DFT results

crystal; space group; case; method; smallest copper–copper separation at maximum stress between atoms that were neighbours at zero strain [Å]; longest Cu–Cu bond length at peak stress (bonds as defined in the unstrained crystal) [Å]; smallest aluminum–aluminum separation at maximum stress between atoms that were neighbours at zero strain [Å]; longest Al–Al bond length at peak stress (bonds as defined in the unstrained crystal) [Å]; shortest Cu–Al bond length at peak stress among bonds present in the unstrained crystal [Å]; length of the longest original Cu–Al bond at the stress maximum [Å]
CuAl2; I4/mcm; C16 structure, in tension along [001], other stresses relaxed; DFT-r2SCAN; 2.55; 2.55; 2.73; 3.20; 2.55; 2.55